Simulation summary

FeKCl₄ (No. 14), (001) surface plane, 14.6 Å film by DFT-PBEsol → magnetic moment 0.8 μB/atom
Cu₂ScO₄ (No. 15), lutetium at the scandium position (LuSc), 1 in 4 by DFT-r2SCAN → total spin magnetic moment of the cell 3.998 μ_B